First-principles data

Task: estimate the r2SCAN+rVV10 result for a substrate-free ZrO2 film with a thickness of 6 cation layers, cut parallel to the (100) plane of the polar Pca21 crystal (c as polar axis, both surfaces N-substituted, each with 1 × 2 N replacing 1 × 3 O per 26 Å²) (remark: not checked against measurements).
Answer: surface stress f_xx (x along the 5.06 Å cell edge, tensile > 0) -4.02 N/m, surface stress ⊥ 5.06 Å cell edge (+ tensile, − compressive) -3.12 N/m and absolute off-diagonal component of the surface stress tensor, with one axis along the 5.06 Å cell edge 2.72 N/m

Task: estimate the r2SCAN+rVV10 result for a T-phase (P42/nmc) Hf0.5Zr0.5O2 (001) film with 4 layers of metal ions and vacuum on both sides (3.6 x 3.6 x 5.2 Å reference cell for hkl, interleaved Hf and Zr planes, top and bottom surfaces each with 2 H2O adsorbed per 26 Å² cell) (remark: not checked against measurements; it may have no barrier to the lower form; only metastable).
Answer: surface stress f_xx (x along the 5.06 Å cell edge, tensile > 0) -1.57 N/m, surface stress ⊥ 5.06 Å cell edge (+ tensile, − compressive) -2.47 N/m and absolute off-diagonal component of the surface stress tensor, with one axis along the 5.06 Å cell edge 1.10 N/m